Simulation summary

a-As2Se3, one triplet O2 molecule, site of lowest insertion energy in one supercell, nearest atom of the unperturbed glass 2.86 Å from its center, tightest contact O–Se 3.15 Å by rev-vdW-DF2 on r2SCAN+rVV10 geometries (remark: not checked against measurements; a learned potential made the glass; the search can miss sites where the gas takes an electron or reacts) → solution energy (from the free gas, negative if bound) -0.15 eV
Ta in place of one Ti atom 0.6 Å below the Si/Ti-terminated C54-TiSi2(131) surface, axes a < b < c by rev-vdW-DF2 (remark: this method missed its lab check on pure metals) → substitution energy (Ta taken from solid Ta, Ti returned to solid Ti) 0.39 eV, segregation energy (from the like site 4.6 Å deep, negative if this site is favored) 0.16 eV
amorphous InZnO_x (In/Zn = 1/5), Zn atom (bonded to 4 O at 1.96 to 2.06 Å), quenched, defect-free, sample ID 6 by HSE06 on r2SCAN geometries (remark: such values missed their lab check; a learned potential made the glass) → quadrupole coupling C_Q of ⁶⁷Zn 20.2 MHz
otherwise H-covered Ge(001) with a (2×1) reconstruction, reaction SiH2Cl2(g) → SiH2Cl* + Cl* (dissociative adsorption; SiH2Cl goes to the Ge atom and Cl to the B atom) at the two atoms of one dimer (bare Ge and bare B), in-plane supercell area 2.56 nm² by HSE06-D3(BJ)//r2SCAN+rVV10 (remark: not checked against measurements) → adsorption energy before reaction (negative if bound) -0.54 eV
cubic Y2O3 (space group Ia-3), Fe migration by the vacancy mechanism, path: the lowest for long-range travel, on Y's site, paired with a vacancy of Y, charge -3 by r2SCAN meta-GGA (remark: a rival form or path lies close; the supercell may bias an open shell's anisotropy; not checked against measurements) → slope of the migration barrier with tensile biaxial strain in the (001) plane (minimum over orientations) -84 meV/%, slope of the migration barrier with tensile biaxial strain in the (001) plane (maximum over orientations) 183 meV/%, slope of the migration barrier with tensile strain under uniaxial stress along [110] (minimum over orientations) -98 meV/%, slope of the migration barrier with tensile strain under uniaxial stress along [110] (maximum over orientations) 108 meV/%
reaction SiH3N(CH3)2* → SiH2N(CH3)2* + H* on Si-terminated IrSi(011) (axes b < a < c) precovered with 3.8 PF3 per nm², slab cell with a surface area of 1.57 nm² by RPBE//rev-vdW-DF2 (remark: the layer rearranges into a higher form than its reference, and a lower one may exist; the reactant is unbound in this method, so this means little) → activation barrier from the adsorbed reactant 0.47 eV
amorphous InGaO_x (In/Ga = 3/1), O atom (bonded to 4 In; 3.38 Å from the defect) at an O vacancy holding one H (charge +1; as H on metal; the missing O was bonded to 3 In and 1 Ga; nearest metals Ga at 1.8 Å, In at 2.2 Å, In at 2.3 Å, In at 2.8 Å and Ga at 3.4 Å) by r2SCAN meta-GGA (remark: such values missed their lab check; a learned potential made the glass) → quadrupole coupling C_Q of ¹⁷O -2.37 MHz, field-gradient asymmetry η 0.72
amorphous InGaO_x (In/Ga = 2/1), Ga atom (neighbours O at 1.82, 1.85 and 1.86 Å; H at 1.57 Å; nearest metal Ga at 3.14 Å; 1.57 Å from the defect) at an O vacancy holding one H (charge -1; as H on metal; the missing O was bonded to 1 In and 2 Ga; nearest metals In at 1.7 Å, Ga at 1.9 Å, Ga at 2.4 Å, In at 3.2 Å and Ga at 3.4 Å) by r2SCAN ΔSCF (remark: not checked against measurements; a learned potential made the glass; it may ionize in a larger cell; metals trap two of the electrons, and in HSE06 such forms are almost never as stable as charge +1; without the cell's charged background, about 0.2 eV higher per unit of positive charge) → core-level Ga 2p binding-energy shift (relative to its element's mean in the defect-free film) -0.47 eV
O2(ad) → 2 O(ad) on the MeCp-precovered Rh(211) surface, 1.7 MeCp per nm², slab cell with a surface area of 1.78 nm² by optB88-vdW//rev-vdW-DF2 (remark: the same calculation in rev-vdW-DF2 missed its lab check on clean surfaces' barriers; the layer has a lower arrangement that the search missed; counts from the reactant's rearranged layer; the top may be too high, as its layer is in a higher form than the reactant's; any barrier to entering the layer is left out) → energy of the transition state relative to the gas-phase reactant -2.26 eV
substrate-free Hf0.5Zr0.5O2 film with a thickness of 10 cation layers, cut parallel to the (111) plane of the polar Pca21 crystal, polarized along c, alternating planes of hafnium and zirconium, F⁻ attached to the positive face and fluorine substituted for oxygen on the negative face, 1 of each per 45 Å² by LDA on r2SCAN+rVV10 geometries (remark: not checked against measurements) → surface energy (mean of both faces, relative to the crystal and free HF and H2O at 0 K) 1.0 J/m², energy relative to the bulk monoclinic (P21/c) phase and free HF and H2O at 0 K 184.9 meV per cation, energy of the crystal that it was cut from relative to the bulk monoclinic (P21/c) phase 43.3 meV per cation, energy change from the bare film (per pair of charges put on the faces, taking up HF and giving off H2O, negative if favorable) -4.218 eV, vacuum level at the polarization's positive face minus that at its negative face 0.70 eV
gaseous CoF(OH), name: fluoro(hydroxo)cobalt by G0W0@ωB97X-D3(BJ)//ωB97X-D3(BJ) (remark: not checked against measurements) → binding energy of occupied level 1 (counted from the highest, with levels of like energy grouped) 10.8 eV, binding energy of occupied level 2 (counted from the highest, with levels of like energy grouped) 11.1 eV, binding energy of occupied level 3 (counted from the highest, with levels of like energy grouped) 11.4 eV, binding energy of occupied level 4 (counted from the highest, with levels of like energy grouped) 11.8 eV, binding energy of occupied level 5 (counted from the highest, with levels of like energy grouped) 12.1 eV, binding energy of occupied level 6 (counted from the highest, with levels of like energy grouped) 12.4 eV
clean (-111) face of ZrO2 in the monoclinic phase, Ta atom (bonded to 5 N, and to O of the surface) of intact adsorbed Ta(NMe2)5, at a coverage of 0.75/nm² by PBEsol ΔSCF on r2SCAN+rVV10 geometries (remark: not checked against measurements; partly dissociated, with a bond stretched by over 18%; less sure for a transition metal in a compound) → core-level Ta 4f7/2 binding-energy shift (relative to Ta bonded to 5 N in gaseous Ta(NMe2)5) 0.80 eV
GaN, Sc-on-Ga substitution next to a Li-on-Ga substitution (Sc_Ga–Li_Ga), charge q = 0, electron spin 1, symmetry ≈ Cs by DD-PBE0 on HSE06 geometries → net spin on all the Ga atoms -0.03 electrons, net spin on all the Li atoms 0.06 electrons, net spin on all the N atoms 1.97 electrons, net spin on all the Sc atoms 0.01 electrons
cuprite (Cu2O), N interstitial (N_i), at the lowest point of the migration energy curve by DFT (PBEsol) (remark: a rival form or path lies close; not checked against measurements) → relaxation volume (charge +1, Fermi level at the valence band top) 1.6 Å³, relaxation volume (charge +1, Fermi level at the conduction band bottom) 4.5 Å³
RhAl (space group Pm-3m), Zn-on-Al substitution (Zn_Al) by PBEsol on r2SCAN geometries (remark: not checked against measurements) → solution energy (against bulk Zn and bulk Al) 0.84 eV
a Ga vacancy with added 3 H near the interface of Al2SiO5 on GaN(0001), 3.5 Å into the GaN from interface 1, the Ga face, (0001), of GaN against Al2SiO5 by HSE06 hybrid DFT (remark: one site in one model; the defect moves or rebonds away from this site; includes a wider rearrangement of the stack; not checked against measurements) → passivation reaction energy (negative if exothermic) exchanging atoms with H2 molecules (Fermi level at mid-gap of GaN) -6.13 eV
alpha-Al2O3 (space group R-3c), O-site vacancy next to a Ca-on-Al substitution (V_O–Ca_Al), charge +2, spin 1/2, about C1 symmetry, nucleus: Al with 6 O at 1.84 to 2.02 Å, 2.02 Å from the atom with the most spin by r2SCAN on HSE06 geometries (remark: the isotropic part lacks core polarization) → isotropic ²⁷Al hyperfine coupling a -11.2 MHz, axial ²⁷Al hyperfine coupling b (A∥ = a + 2b) 0.71 MHz
Ge(100)-(2×1), with one OH and one H on each dimer, and every OH on the same side of the row, F atom (bonded to Ge of the surface; accepting an H bond from O) of reacted XeF2 (split into Xe (with no bond to the surface) and 2 × F (on Ge)), coverage 0.78 per nm² by HSE06 ΔSCF on r2SCAN+rVV10 geometries (remark: not checked against measurements; other products may be lower) → core-level F 1s binding-energy shift (relative to F bonded to Xe in gaseous XeF2) -2.33 eV
the aqueous cleavage of the Si-Br bond of Si(SiH3)3-Br (a cluster model of silicon after a halogen's etch) by acid hydrolysis with H3O⁺, no further explicit waters, etchant at 1 mol/L, direct path with no adduct by PBE0-D3(BJ)/SMD//B3LYP-D4 (remark: this method missed its lab check; the change with temperature is unreliable; with so few waters the barrier may be far off) → log10 of the Eyring rate per bond in s⁻¹ (80 °C, 1 mol/L of etchant) -17.2, log10 of the Eyring rate per bond in s⁻¹ (160 °C, 1 mol/L of etchant) -12.8
magnesium- and antimony-doped TiO2 anatase (2 Mg and 4 Sb in place of titanium in 12 formula units), energetically most favorable arrangement found, stress-free cell (P-1) by r2SCAN+rVV10 (remark: not checked against measurements) → mean bond length of Mg 2.049 Å, shortest bond of Mg 1.988 Å, effective coordination number of Mg 5.9, largest displacement of Mg from its ideal site 0.05 Å, mean bond length of Ti 1.947 Å, shortest bond of Ti 1.824 Å
2H-stacked WS2 (P63/mmc) in which hafnium substitutes for 4.17% of the tungsten atoms (impurity density 7.7×10²⁰ cm⁻³), layered bulk, neutral dopants in a periodic supercell, undoped r2SCAN+rVV10 lattice parameters, without SOC by LAK on r2SCAN+rVV10 geometries (remark: not checked against measurements; its carriers just fill a band of the ordered array, and might be free in a random alloy) → shift of the valence band edge on doping (aligned at the host's cores) 0.149 eV, spectral weight kept by the valence band edge 88 %, share of the valence band edge on Hf 3.1 %, shift of the conduction band edge on doping (aligned at the host's cores) 0.051 eV, spectral weight kept by the conduction band edge 95 %, share of the conduction band edge on Hf 0.4 %
excess Sb atom in non-crystalline Ru46W28N26, largest interstitial voids as initial sites, relaxed, arithmetic mean over sites by r2SCAN meta-GGA (remark: not checked against measurements; a learned potential made the glass; an estimate, as the glass settled further at some sites) → solution energy (against bulk Sb) 0.87 eV
a-InGaZnO4, reaction In-O + NH3 → In-NH2 + H-O of one molecule with one In-O bond, one 2.13 Å bond picked as representative, attacked In with 5 O and leaving O with 1 Ga + 2 Zn + 1 In at 110°/114°/116° to the bond by transition-state theory on r2SCAN+rVV10 (remark: not checked against measurements; a learned potential made the glass; other bonds change too; may be several orders of magnitude too high; the search is unsure in glasses with a metal; includes the molecule's move from another atom, where it may react more easily; rough, as the saddle's unstable mode wasn't resolved; no tunnelling or back reaction) → log10 of the rate constant in s⁻¹ (once the molecule is beside the bond, 25 °C) -20.6
dissociation of adsorbed Si3H8 into adsorbed SiH3SiH2 and SiH3 on Si-terminated CoSi2(111) with 9.0 preadsorbed Cl atoms per nm², slab cell with a surface area of 1.12 nm² by r2SCAN+rVV10//rev-vdW-DF2 (remark: the same calculation in rev-vdW-DF2 missed its lab check on clean surfaces' barriers; the surface itself rearranges; may include a further rebuilding of the surface; only an estimate, as no saddle converged; it binds differently on the clean surface) → energy of the transition state less that on the clean surface, both relative to the gas 2.21 eV
a shorted capacitor of wurtzite Al0.67Sc0.33N (0001) between Mo(110) electrodes, 8 cation planes thick, ordered alloy with zigzag chains of the rarer cation, at -1% biaxial strain, bcc Mo strained to fit the film, abrupt single-domain model by r2SCAN+rVV10 (remark: not checked against measurements; the electrode is strained by up to 5.3%) → out-of-plane polarization in the film's middle as a share of the bulk's 99 %
Cl-doped ZnSe (F-43m, 6.25% of Se sites substituted, 1.4×10²¹ cm⁻³), neutral dopants on a regular lattice, r2SCAN cell of the dopant-free crystal, SOC off by r2SCAN meta-GGA (remark: the same calculation in HSE06 missed its lab check) → calculated change in the band gap on doping (between the host-like band edges) -0.042 eV
subsurface interstitial F under the Si-terminated TaSi2(10-12) surface, the most weakly bound atom of an adsorbed layer of 4.9 F atoms/nm² (5 per cell), with the others left on the surface, most stable site 2.15 to 4.3 Å deep by BEEF-vdW on rescaled rev-vdW-DF2 geometries (remark: the same calculation in rev-vdW-DF2 missed its lab check on pure metals; a host atom moved far off its site) → energy relative to F on the surface 3.88 eV
HfNF2* → HfNF* + F* on Hf/N-terminated HfN(100) by harmonic transition-state theory on r2SCAN+rVV10//rev-vdW-DF2 (remark: the same calculation in rev-vdW-DF2 missed its lab check on barriers) → log10 of the forward rate constant in s⁻¹ (200 °C) 1.0, log10 of the forward rate constant in s⁻¹ (300 °C) 3.1, log10 of the forward rate constant in s⁻¹ (400 °C) 4.6, log10 of the backward rate constant in s⁻¹ (300 °C, per site at unit coverages) 4.6
gaseous GaF2(OH), name: difluoro(hydroxo)gallium by binary-encounter-Bethe (BEB) theory on G0W0 levels//ωB97X-D3(BJ) (remark: not checked against measurements) → electron energy at the peak of the ionization cross section 113 eV
Ga vacancy near the SiO2 interface on both polar faces of Al0.25Ga0.75N, depth 3.9 Å in Al0.25Ga0.75N, interface 2 = N-polar (000-1) Al0.25Ga0.75N meeting SiO2, 4 N nearest neighbours by HSE06 hybrid DFT (remark: one site in one model; not converged with the cell's size; an unsure charge correction; this method missed its lab check) → effective correlation energy U (charge -1) 0.19 eV, effective correlation energy U (charge -2) 0.54 eV
zinc-blende-type Al0.67Sc0.33N alloyed with Zn and Si at cation fractions of 2.08% and 2.08%, respectively, fully relaxed Al30Sc16SiZnN48 supercell, one special quasi-random structure by HSE06 on r2SCAN+rVV10 geometries (remark: not checked against measurements) → energy relative to the wurtzite phase 103.7 meV per formula unit
near-interface V_Ge in a SiO2/Si0.75Ge0.25(110) stack (Si0.75Ge0.25 strained to the Si lattice), 2.8 Å into the Si0.75Ge0.25 from interface 1, site bonded to 4 Si by HISS (remark: one site in one model; shallow levels aren't counted; the defect moves or rebonds away from this site; includes a wider rearrangement of the stack; its rebonding leaves an atom further out short of a bond) → stable charge with the Fermi level at the VBM of Si0.75Ge0.25 0.00 e, stable charge with the Fermi level at the CBM of Si0.75Ge0.25 -3 e